Computed values

We ran GGA-PBE on ordered Cd₀.₅Hg₀.₅Se₀.₂₅Te₀.₇₅ (No. 8) and found that its bulk modulus K is 36 GPa.

When C3 Ge3 Si4 Sn2 (No. 8) is calculated with PET-OMat-S (machine-learned potential), the θ_D from elastic constants is 419.1 K.